{"formula": "amorphous InGaZnO₄ (a-InGaZnO₄)", "case": "O atom (bonded to 2 In, 1 Ga and 1 Zn; 2.54 Å from the defect) at an O vacancy holding one H (charge +1; as H on metal; the missing O was bonded to 2 In, 1 Ga and 1 Zn; nearest metals Ga at 2.0 Å, In at 2.3 Å, Zn at 2.3 Å, In at 2.4 Å and Zn at 3.3 Å)", "xc": "DFT (r2SCAN)", "remark": "not checked against measurements; a learned potential made the glass; without the cell's charged background, about 0.2 eV higher per unit of positive charge; with the core hole its sign may differ", "ΔEB(O 1s, initial state) with respect to the pristine-film O average [eV]": 0.41, "O 1s binding energy shift without final-state effects, relative to the same atom in the absence of the defect [eV]": 0.10}
{"formula": "Co(CO)₃(ads) on Co(0001)", "xc": "rev-vdW-DF2", "remark": "this method missed its lab check; a ligand is bound by another atom than usual", "formation energy ΔEf with respect to solid cobalt and gaseous CH₄, H₂O and H₂ [eV]": 3.96}
{"formula": "dissociative electron ionisation of an isolated IrH(PF₃)₃ molecule giving neutral Ir(PF₃)₃, H⁺ and 2 outgoing electrons", "xc": "r2SCAN-D4//ωB97X-D3(BJ)", "remark": "not checked against measurements", "minimum energy thermochemically required for the reaction at 0 K [eV]": 17.01}
{"formula": "additional La atom in F-doped silica glass (SiOF) with 7% F", "case": "total cell charge +3, mean over cells of the lowest-energy site", "xc": "DFT (r2SCAN)", "remark": "the glass is a bond-switching model", "Bader charge of La [e]": 2.39, "total spin moment M_tot [μB]": 0}
{"formula": "O at the Σ7 (111) twist grain boundary in fcc Cu", "case": "one solute atom per 1.16 nm²", "xc": "DFT (r2SCAN)", "remark": "this method missed its lab check", "min E_seg vs. interstitial solute in bulk Cu (E_seg < 0: segregation favored) [eV]": -0.79}
{"formula": "a free-standing (112) film of 8 cation layers cut from tetragonal (P42/nmc) Hf0.5Zr0.5O2", "case": "indexed on a 3.6 × 3.6 × 5.2 Å cell, Hf and Zr in alternate planes, with 1 × (3 O replaced by 2 N) on each face per 37 Å² cell", "xc": "r2SCAN+rVV10", "remark": "not checked against measurements; it may have no barrier to the lower form; only metastable", "average bond length in cation layer 7 from the surface with the higher vacuum level [angstrom]": 2.153, "average bond length in cation layer 8 from the surface with the higher vacuum level [angstrom]": 2.067}
{"formula": "amorphous multicomponent oxide with In, Ga and Zn cations in a mole ratio of 2:2:1", "case": "O atom (bonded to 3 In and 1 Ga at 1.94 to 2.43 Å), defect-free, melt-quenched sample 1", "xc": "LAK on r2SCAN geometries", "remark": "such values missed their lab check; a learned potential made the glass", "NQCC C_Q for ¹⁷O [MHz]": 3.03}
{"formula": "gaseous RuO2(OH)2", "case": "name: dihydroxodioxoruthenium", "xc": "PBE0-D3(BJ)//ωB97X-D3(BJ)", "remark": "not checked against measurements", "IP_ad [eV]": 9.97, "vertical first electron affinity [eV]": 2.03, "AEA [eV]": 2.54, "vertical detachment energy of the anion [eV]": 2.79}
{"formula": "amorphous Ga-Zn-O with Ga:Zn = 1:1", "case": "Zn atom (with a share of the trapped electrons; neighbours O at 1.95, 2.06 and 2.08 Å; nearest metal Zn at 2.41 Å; 2.5 Å from the defect) at interstitial H (charge -1; as a hydroxyl; nearest metals Ga at 2.5 Å, Ga at 2.5 Å, Zn at 2.5 Å, Zn at 2.6 Å and Zn at 2.8 Å)", "xc": "r2SCAN ΔSCF", "remark": "not checked against measurements; a learned potential made the glass; metals trap two of the electrons, and in HSE06 such forms are almost never as stable as charge +1; without the cell's charged background, about 0.2 eV higher per unit of positive charge", "Zn 2p chemical shift in binding energy, referenced to the average of all Zn sites in the defect-free film [eV]": -0.62}
{"formula": "gaseous SiMe(NCO)", "case": "name: (isocyanato)(methyl)silicon", "xc": "CCSD(T)//ωB97X-D3(BJ)", "remark": "not checked against measurements", "vertical ionization potential [eV]": 8.79, "IP_ad [eV]": 8.37, "vertical first electron affinity [eV]": 0.67, "AEA [eV]": 0.89, "vertical detachment energy of the anion [eV]": 1.06}
{"formula": "reaction Mo(N(CH3)2)2* + H* → Mo(N(CH3)2)* + HN(CH3)2* on Mo/N-terminated β-Mo2N(001)", "xc": "RPBE//rev-vdW-DF2", "remark": "the saddle is only one stage's, and another may be higher; DFT didn't follow the whole path", "barrier height from the separately adsorbed reactants [eV]": 1.50}
{"formula": "oxygen vacancy in amorphous In–Ga–Zn–O (In:Ga:Zn = 2:1:2)", "case": "mean over sites, Fermi level at the conduction band minimum, against ½O₂", "xc": "HISS", "remark": "a learned potential made the glass; not checked against measurements", "defect formation energy, q = +2 [eV]": 3.86}